DFT results

| formula | space group | method | shear modulus G [GPa] | E [GPa] |
|---|---|---|---|---|
| ScTaN2 | P63/mmc | r²SCAN | 211 | 511 |
| TiVH4 | R-3m | GGA-PBEsol | 57 | 155 |
| Fe2IrSi | F-43m | r²SCAN | 71 | 193 |
| trinickel boride | Pnma | r²SCAN | 90 | 241 |
| SrCu2O3 | Cmmm | r²SCAN | 52 | 135 |
| Y3Co3Ga8 | Immm | r²SCAN | 65 | 161 |
| Lu2Se2S | Fddd | r2SCAN+rVV10 | 36 | 88 |
| Co3Ga2Ge | Cmmm | r²SCAN | 79 | 208 |